Calculated properties

## (01-12) GaF3 with one additional GaF3 unit, reaction Ga* + 3 F* + Zn(C2H5)2(g) → GaF2(C2H5)(g) + ZnF(C2H5)(g) at the added Ga atom (originally bonded to 6 F), 2.01 nm² cell
ωB97M-V//r2SCAN+rVV10 results
remark: r2SCAN+rVV10 missed its lab check on which materials etch
overall reaction energy, normalised to the number of atoms removed: 2.07 eV

## fluorinated monoclinic HfO2(-111), with 18.3 F per nm², reaction Hf* + 4 F* + NMe3(g) → Hf vacancy + HfF4(NMe3)(g) at a top Hf atom (originally bonded to 6 F; already out on the surface, 6.3 Å from its lattice site), in a rebuilt form of the surface, 1.31 nm² cell
r2SCAN+rVV10 results
remark: not checked against measurements; the surface has many rebuilt forms, and lower ones may exist; the surface is metastable, as it has a lower form
overall reaction energy, normalised to the number of atoms removed: 1.29 eV

## bulk CuCl crystal (space group F-43m), etch reaction CuCl(s) + CH4(g) → Cu(CH3)(g) + HCl(g)
rev-vdW-DF2//r2SCAN+rVV10 results
remark: only r2SCAN+rVV10 has a lab check's verdict
overall reaction energy, normalised to the number of atoms removed: 3.44 eV

## α-AlF3(01-12) at its sixfold site, reaction Al* + 3 F* + 2 SiCl4(g) → Al vacancy + AlFCl2(g) + 2 SiFCl3(g) at a top Al atom (originally bonded to 6 F), 1.92 nm² cell
r2SCAN+rVV10 results
remark: this method missed its lab check on which materials etch
overall reaction energy, normalised to the number of atoms removed: 5.11 eV

## (110) facet of MgF2, reaction Mg* + 2 F* + Hdmae(g) → Mg vacancy + MgF(dmae)(g) + HF(g) (dmae = 2-dimethylaminoethoxide) at a top Mg atom (originally bonded to 5 F), 1.58 nm² cell
rev-vdW-DF2//r2SCAN+rVV10 results
remark: r2SCAN+rVV10 missed its lab check on which materials etch
overall reaction energy, normalised to the number of atoms removed: 5.31 eV

## bulk CdF2 crystal (space group Fm-3m), etch reaction CdF2(s) + 2 Hacac(g) → Cd(acac)2(g) + 2 HF(g)
ωB97M-V//r2SCAN+rVV10 results
remark: only r2SCAN+rVV10 has a lab check's verdict
overall reaction energy, normalised to the number of atoms removed: 2.26 eV

## amorphous HfF4 (a-HfF4), reaction Hf* + 4 F* + 2 H(Me2amd)(g) → Hf vacancy + HfF2(Me2amd)2(g) + 2 HF(g) (Me2amd = N,N'-dimethylacetamidinate) at a top Hf atom (originally bonded to 6 F), 1.39 nm² cell
r2SCAN+rVV10 results
remark: this method missed its lab check on which materials etch; one site of one small amorphous model
overall reaction energy, normalised to the number of atoms removed: 3.64 eV

## bulk YF3 crystal (space group Pnma), etch reaction YF3(s) + 3 HCOOH(g) → Y(HCOO)3(g) + 3 HF(g)
HSE06-D3(BJ)//r2SCAN+rVV10 results
remark: only r2SCAN+rVV10 has a lab check's verdict
overall reaction energy, normalised to the number of atoms removed: 3.87 eV

## (100) HfF4 with one additional HfF4 unit, reaction Hf* + 4 F* + 4 SiI4(g) → HfI4(g) + 4 SiFI3(g) at the added Hf atom (originally bonded to 6 F), 1.52 nm² cell
ωB97M-V//r2SCAN+rVV10 results
remark: r2SCAN+rVV10 missed its lab check on which materials etch
overall reaction energy, normalised to the number of atoms removed: 1.23 eV

## bulk InF3 (space group R-3c), etch reaction InF3(s) + 3 Htfac(g) → In(tfac)3(g) + 3 HF(g) (tfac = trifluoroacetylacetonate)
r2SCAN+rVV10 results
overall reaction energy, normalised to the number of atoms removed: 1.83 eV

## bulk LiF crystal (space group Fm-3m), etch reaction LiF(s) + 2 CH3CN(g) → LiF(CH3CN)2(g)
HSE06-D3(BJ)//r2SCAN+rVV10 results
remark: only r2SCAN+rVV10 has a lab check's verdict
overall reaction energy, normalised to the number of atoms removed: 1.62 eV

## β-ZrF4(100) decorated with a single ZrF4 unit, reaction Zr* + 4 F* + 4 iPrOH(g) → Zr(OiPr)4(g) + 4 HF(g) at the added Zr atom (originally bonded to 6 F), 1.54 nm² cell
HSE06-D3(BJ)//r2SCAN+rVV10 results
remark: r2SCAN+rVV10 missed its lab check on which materials etch
overall reaction energy, normalised to the number of atoms removed: 3.20 eV